DFT-PBE gives monoclinic HfZrPdP (P21/m, no. 11) a D(E) averaged from about 0.2 eV below to about 0.2 eV above E_F of 0.689 states/eV per atom.

MACE-MPA-0+D3(BJ) (machine-learned potential) predicts that monoclinic LiScTe4 (P21/c, no. 14) (under +1.5% shear between [010] and [001]) has a strain energy of 0.292 meV per atom and a shearing stress of 0.228 GPa.

SevenNet-l3i5 (machine-learned potential) gives rhombohedral Al3Ni2 (R-3m, no. 166) (biaxially strained by +3% in the (11-20) plane) an average volume per atom of 14.0 Å³ per atom.

PET-OMat-S+D3(BJ) (machine-learned potential) gives tetragonal LaAlS3 (I-4m2, no. 119) a formation energy of -1.58 eV per atom.